First-principles data

Formula	Space group	Case	Method	Remark	Result
zinc-blende GeC	F-43m	P substituting for C, 6.25% P	r2SCAN	doubtful	net μ_spin per cell 0.110 μ_B; largest local spin magnetic moment μ_spin 0.004 μ_B
sulvanite copper niobium sulfide	-	tantalum-on-niobium substitution, substituted fraction x = 1/4	PBEsol	-	lattice constant a 5.425 Å; mean dopant-site bond length (CN = 4) 2.304 Å; relative change in volume per atom 0.181 %
lithium bismuthide (Li3Bi)	No. 194	(0001) surface plane, slab thickness = 8.5 Å	r²SCAN+D3(BJ)	-	EA 1.84 eV
Al3 As1 N2 (100)	No. 44	slab thickness = 6.6 Å	r²SCAN+SOC	doubtful: it includes the strain energy of another functional's geometry	surface formation energy 1.02 J/m2